First-principles data

L12 Au₃Cu; PBEsol (remark: doubtful); density of states within about 0.2 eV of the Fermi energy 0.319 states/eV per atom
CoPdPt2Ge2Si2 (space group I4mm), +1% biaxial strain in the (001) plane; LAK; density of states within about 0.2 eV of the Fermi energy 0.190 states/eV per atom
Sn₂NF₄Cl (space group #47); PBEsol; density of states within about 0.2 eV of the Fermi energy 0.603 states/eV per atom
Pb2FeNbO6 (space group P4/mmm), +1.2% biaxial strain in the (001) plane; PBE (remark: not the ground state; doubtful); density of states within about 0.2 eV of the Fermi energy 0.279 states/eV per atom
GaBAs₂ (space group #187); rVV10; density of states within about 0.2 eV of the Fermi energy 0.114 states/eV per atom
TaMoO₄, atomically thin sheet, both in-plane lattice constants changed by +0.75%; LDA+U; density of states within about 0.2 eV of the Fermi energy 0.283 states/eV per atom
NiBi₂ (space group #157); PBEsol; density of states within about 0.2 eV of the Fermi energy 0.432 states/eV per atom
Th₂In (space group #140); r2SCAN+D3(BJ)-ATM; density of states within about 0.2 eV of the Fermi energy 0.942 states/eV per atom
Cd₃B₂Pb₃C₂ (space group #187), at 16 GPa; revPBE; density of states within about 0.2 eV of the Fermi energy 0.317 states/eV per atom
rock-salt aluminum antimonide; r2SCAN; density of states within about 0.2 eV of the Fermi energy 0.540 states/eV per atom; mean magnitude of the group velocity on the Fermi surface 8.820 10⁵ m/s
rock-salt niobium monocarbide; vdW-DF-cx; density of states within about 0.2 eV of the Fermi energy 0.373 states/eV per atom; mean magnitude of the group velocity on the Fermi surface 7.944 10⁵ m/s; shear modulus (VRH average) 205.1 GPa; E_VRH 505.6 GPa; C11 694.5 GPa; C12 125.9 GPa [expt.: shear modulus = 182 GPa, Young's modulus = 580 GPa, C11 = 620 GPa (rock salt, single crystal), C12 = 200 GPa (rock salt, single crystal)]
LiGaSSe (space group #187), in the unit cell of InGaSSe; optB88-vdW; density of states within about 0.2 eV of the Fermi energy 0.560 states/eV per atom
hexagonal Ni2In (space group P63/mmc); rev-vdW-DF2; density of states within about 0.2 eV of the Fermi energy 0.679 states/eV per atom
Li₂AsCl (space group #187), at 6 GPa; PBEsol (remark: doubtful); density of states within about 0.2 eV of the Fermi energy 0.105 states/eV per atom
W₆Mo (space group #69), +1.5% strain along the [010] axis, no transverse cell relaxation; r2SCAN+rVV10; density of states within about 0.2 eV of the Fermi energy 0.418 states/eV per atom; strain energy per atom 5.948 meV per atom; axial stress under uniaxial loading (tensile positive) 8.075 GPa
ScTaNb₂Mn₂ (space group #44); PBE; density of states within about 0.2 eV of the Fermi energy 0.717 states/eV per atom
Li2CdPb (space group Fm-3m), on the lattice of Li2CdSb; r2SCAN; density of states within about 0.2 eV of the Fermi energy 0.318 states/eV per atom
ordered Hf₀.₅Zr₀.₅N (space group #123), -1% axial strain in the [110] direction; BLYP; density of states within about 0.2 eV of the Fermi energy 0.332 states/eV per atom; mean magnitude of the group velocity on the Fermi surface 9.557 10⁵ m/s; strain energy per atom 1.814 meV per atom; axial stress under uniaxial loading (tensile positive) -4.694 GPa
In₂GaNAs₂ (space group #156), at 6 GPa; PBE; density of states within about 0.2 eV of the Fermi energy 0.184 states/eV per atom
beta′-NbRu, +2.4% strain along the [110] axis, no transverse cell relaxation; PBEsol; density of states within about 0.2 eV of the Fermi energy 1.192 states/eV per atom; mean magnitude of the group velocity on the Fermi surface 4.471 10⁵ m/s; axial stress under uniaxial loading (tensile positive) 7.449 GPa
TiTaAl4 (space group Amm2), +2% biaxial strain in the (010) plane; LDA; density of states within about 0.2 eV of the Fermi energy 0.460 states/eV per atom
ZrMn₂ (space group #227), in the unit cell of ZrV₂; revPBE; density of states within about 0.2 eV of the Fermi energy 1.129 states/eV per atom; spin polarisation near the Fermi level 54.81 %; largest single-site spin moment (m_max) 1.547 μ_B
Ga₂InBi₃ (space group #164); PBE+D3(BJ) (remark: doubtful: the k-mesh, or the interpolation on it, may be too coarse); density of states within about 0.2 eV of the Fermi energy 0.530 states/eV per atom
K₂WAgBr₆ (space group #225); LAK; density of states within about 0.2 eV of the Fermi energy 1.237 states/eV per atom